Calculated properties

[r2SCAN] Mg2Co2Al (space group Immm): electrons per atom (filled shells, Co 3d) = 8.0, band centre from the Fermi level (filled shells, Co 3d) = -1.88 eV, electrons per atom (filled shells, Al 3p) = 2.9, band centre from the Fermi level (filled shells, Al 3p) = -3.21 eV
[r2SCAN] orthorhombic Mg3CrH8 (space group P212121): electrons per atom (filled shells, Cr 3d) = 6.0, band centre from the valence band top (filled shells, Cr 3d) = -1.70 eV, electrons per atom (filled shells, H 1s) = 1.4, band centre from the valence band top (filled shells, H 1s) = -4.82 eV
[r2SCAN] orthorhombic CaAg7Al5 (space group Imm2): electrons per atom (filled shells, Ag 4d) = 9.8, band centre from the Fermi level (filled shells, Ag 4d) = -5.51 eV, electrons per atom (filled shells, Al 3p) = 2.7, band centre from the Fermi level (filled shells, Al 3p) = -3.69 eV
[r2SCAN] tetragonal ZrPdGa2 (space group P4/mmm): electrons per atom (filled shells, Ga 4p) = 2.1, band centre from the Fermi level (filled shells, Ga 4p) = -3.30 eV
[r2SCAN+rVV10] monoclinic Ba2CeThP4 (space group P2/m): electrons per atom (filled shells, Th 5f) = 0.5, band centre from the valence band top (filled shells, Th 5f) = -0.72 eV, electrons per atom (filled shells, P 3p) = 4.1, band centre from the valence band top (filled shells, P 3p) = -1.14 eV
[r2SCAN] monoclinic Nb2Ir2GeSi (space group Pm): electrons per atom (filled shells, Nb 4d) = 4.1, band centre from the valence band top (filled shells, Nb 4d) = -2.37 eV, electrons per atom (filled shells, Ir 5d) = 7.9, band centre from the valence band top (filled shells, Ir 5d) = -3.29 eV, electrons per atom (filled shells, Ge 4s) = 1.4, band centre from the valence band top (filled shells, Ge 4s) = -8.88 eV
[r2SCAN+rVV10] orthorhombic RbKPtS2 (space group Imm2): electrons per atom (filled shells, Rb 4p) = 6.0, band centre from the valence band top (filled shells, Rb 4p) = -11.25 eV, electrons per atom (filled shells, K 3p) = 6.0, band centre from the valence band top (filled shells, K 3p) = -14.33 eV, electrons per atom (filled shells, Pt 5d) = 8.7, band centre from the valence band top (filled shells, Pt 5d) = -2.75 eV
[r2SCAN] monoclinic Cs2Th(NO3)6 (space group P21/c): electrons per atom (filled shells, N 2p) = 1.8, band centre from the valence band top (filled shells, N 2p) = -7.37 eV, electrons per atom (filled shells, O 2p) = 4.4, band centre from the valence band top (filled shells, O 2p) = -2.76 eV
[r2SCAN+rVV10] Cs2NaPbBr5 (space group Cmc21): electrons per atom (filled shells, Cs 5p) = 6.0, band centre from the valence band top (filled shells, Cs 5p) = -6.43 eV, electrons per atom (filled shells, Pb 6s) = 2.0, band centre from the valence band top (filled shells, Pb 6s) = -6.26 eV, electrons per atom (filled shells, Pb 6p) = 1.4, electrons per atom (filled shells, Br 4p) = 5.6
[r2SCAN] monoclinic Ce5YN6 (space group C2/m): electrons per atom (filled shells, N 2p) = 3.9, band centre from the Fermi level (filled shells, N 2p) = -2.92 eV
[r2SCAN] YbRhO3 (space group Cmcm): electrons per atom (filled shells, Yb 5d) = 1.1, band centre from the Fermi level (filled shells, Yb 5d) = -4.65 eV, electrons per atom (filled shells, Yb 4f) = 13.1, band centre from the Fermi level (filled shells, Yb 4f) = -1.83 eV, electrons per atom (filled shells, Rh 4d) = 7.3, band centre from the Fermi level (filled shells, Rh 4d) = -2.76 eV
[r2SCAN+U] ZnFeO(AsO4) (space group P212121): electrons per atom (filled shells, As 4p) = 1.2, band centre from the valence band top (filled shells, As 4p) = -5.44 eV, electrons per atom (filled shells, O 2p) = 5.1, band centre from the valence band top (filled shells, O 2p) = -3.08 eV
[r2SCAN] monoclinic Cs2CdZn2O4 (space group C2/m): electrons per atom (filled shells, O 2p) = 5.3, band centre from the valence band top (filled shells, O 2p) = -2.13 eV
[r2SCAN] rhombohedral BaPd6In12 (space group R-3m): electrons per atom (filled shells, In 5p) = 2.0, band centre from the Fermi level (filled shells, In 5p) = -3.44 eV
[r2SCAN] cubic FeSi (space group Pm-3m): electrons per atom (filled shells, Fe 3d) = 7.2, band centre from the Fermi level (filled shells, Fe 3d) = -2.89 eV, electrons per atom (filled shells, Si 3p) = 2.8, band centre from the Fermi level (filled shells, Si 3p) = -6.42 eV
[r2SCAN] tetragonal Fe4Pd15Cu (space group P4/mmm): electrons per atom (filled shells, Fe 3d) = 6.3, band centre from the Fermi level (filled shells, Fe 3d) = -4.08 eV, electrons per atom (filled shells, Pd 4d) = 9.3, band centre from the Fermi level (filled shells, Pd 4d) = -2.92 eV, electrons per atom (filled shells, Cu 3d) = 9.8, band centre from the Fermi level (filled shells, Cu 3d) = -2.11 eV